Calculated properties

When trigonal Cu5S2Cl3 (space group P3m1, #156) is calculated with r2SCAN, from the optical spectrum, the ħω_p (Drude) is 2.35 eV.

When Ca2O (space group Fm-3m) is calculated with DFT (r2SCAN), the magnetic moment is 0.00 μ_B/atom.

We ran DFT (PBEsol) on orthorhombic LaAuTe (space group Pnma, #62) and found that its crystal density is 9.21 g/cm³, its decomposition energy ΔEd (compound minus competing phases) is 88 meV per atom and its D(EF) is 0.01 per eV per atom.

We ran r2SCAN+rVV10 on hexagonal TaAs (space group P-6m2, #187) and found that its crystal density is 12.35 g/cm³, its decomposition energy ΔEd (compound minus competing phases) is -64 meV per atom, its cohesive energy per atom is 6.36 eV per atom and its D(EF) is 0.14 per eV per atom.

We ran hybrid DFT (HSE06) on rhombohedral PdO2 (space group R-3m, #166) and found that its calculated direct band gap is 3.29 eV and its calculated E_gap with SO coupling is 2.90 eV.

When ScIn3S6 (space group P-31c) is calculated with DFT (r2SCAN), the shear elastic modulus is 9 GPa and the Young's modulus E is 23 GPa.

We ran DFT (r2SCAN) on the (0001) surface of Zr8Re (space group R-3) and found that its surface formation energy is 1.69 J m⁻².

We ran DFT (PBEsol) on KGaV2O7 (space group P21/c) (temperature: 300) and found that its lattice thermal conductivity κl parallel to c at room temperature from Boltzmann transport calculations with the PBEsol functional is 1.43 W/(m·K).